GGA-PBEsol gives tetragonal CGe2Si5 [I-42m, No. 121] a ΔEf of 0.11 eV atom⁻¹.
GGA-PBEsol gives La2InSi2 [Immm] a ΔEf of -0.67 eV atom⁻¹.
MACE-MPA-0 (machine-learned potential) gives tetragonal Be2GeTiP4 [I-4, No. 82] a ΔEf of -0.23 eV atom⁻¹.
GGA-PBEsol predicts that hexagonal ordered Ti0.75Hf0.25 [P6_3/mmc, No. 194] has a ΔEf of 0.02 eV atom⁻¹.
GGA-PBEsol gives Zr2TiPd2In3 [Amm2] a ΔEf of -0.50 eV atom⁻¹.
HSE gives alpha-Ti3C2Si a ΔEf of -0.99 eV atom⁻¹.
r²SCAN gives tetragonal Ta2Mo5 [I4/mmm, No. 139] a ΔEf of -0.09 eV atom⁻¹.
r²SCAN predicts that cubic Ba2ZnWS6 [Fm-3m, No. 225] has a ΔEf of -1.26 eV atom⁻¹.